1. Si4W3 (I4/mmm, #139), (1 1 0) face: r²SCAN surface energy σ 2.39 J/m²
2. Bi2CuInO6 (P1, #1): r²SCAN+rVV10 largest site-resolved magnetic moment 0.56 μB, J_s 0.00 T, ferromagnetic stabilization energy relative to the lowest competing magnetic order -107 meV per magnetic atom
3. Li2Ca2NdYF12 (Pc), (10-2) surface: r²SCAN surface energy σ 0.67 J/m²
4. K2LiSb3O9 (C2/c): r²SCAN net spin moment 0.00 μB/atom
5. AuNbSbTe4 (P3): r²SCAN+rVV10 density 7.53 g/cc, ΔE vs. competing phases 99 meV/atom, atomisation energy per atom 3.55 eV/atom, density of states at the Fermi level 0.48 per eV per atom
6. LaCr2Th2N6 (I4/mmm): PBEsol largest site-resolved magnetic moment 0.67 μB, J_s 0.00 T, magnitude of the spin polarization at the Fermi level 0.00 %, ferromagnetic stabilization energy relative to the lowest competing magnetic order -16 meV per magnetic atom
7. Mn4O10V (P42/mnm, #136): r²SCAN+U density 5.08 g/cc, ΔE vs. competing phases 11 meV/atom
8. C3SnSr2 (P-1, #2): r²SCAN+rVV10 (remark: the magnetic order is undecided) net spin moment 0.03 μB/atom
9. N2ScTa (P63/mmc, #194), (10-10) face: r²SCAN surface energy σ 2.42 J/m²
10. CuLa3O5 (P-1, #2): r²SCAN net spin moment 0.00 μB/atom
11. AgMnSbO4F2 (P-1): r²SCAN+U+rVV10 V/N 11.4 Å³ per atom
12. antiperovskite Mn3GaC (Pm-3m), double counting: fixed, bands: r2scan, kelvin: 600: r²SCAN+DMFT at 600 K with a fixed double counting smaller of the magnetic-ion shares of the valence and conduction band edge states in DMFT, taken as 0 when no gap exists or a wide band sets it 0.00 %
13. TiCo2Zn (Fm-3m): r²SCAN largest site-resolved magnetic moment 1.15 μB, J_s 0.00 T, magnitude of the spin polarization at the Fermi level 0.00 %, ferromagnetic stabilization energy relative to the lowest competing magnetic order -40 meV per magnetic atom
14. CoFe2Pt (P4/mmm, #123), (1 0 3) face: r²SCAN surface energy σ 2.19 J/m²
15. AgAlV2 (P4/nmm, #129): r²SCAN E_f -0.17 eV/atom
16. F8MgMo (P4/mcc, #124): r²SCAN+rVV10 net spin moment 0.00 μB/atom
17. Cu7Ni2H6Si12CO38 (P-1, #2): r²SCAN+U+rVV10 V/N 10.8 Å³ per atom
18. Heusler Co2MnTi (Fm-3m, #225): r²SCAN largest site-resolved magnetic moment 3.35 μB, J_s 1.17 T, magnitude of the spin polarization at the Fermi level 84 %, ferromagnetic stabilization energy relative to the lowest competing magnetic order 163 meV per magnetic atom
19. Co3Fe2MnSi2Ta4 (Amm2, #38): r²SCAN E_f -0.39 eV/atom
20. As3Fe2Ta (Amm2, #38): r²SCAN+rVV10 net spin moment 0.00 μB/atom
21. CdCuO2 (C2/m, #12): r²SCAN+U bulk modulus B 127 GPa
22. B4Sc3Si (P-6m2, #187), (11-20) face: r²SCAN workfunction 3.14 eV
23. Si3V2Zn (P4/mmm, #123): r²SCAN net spin moment 0.00 μB/atom
24. C2GaMo3 (P63/mmc, #194): r²SCAN E_f -0.10 eV/atom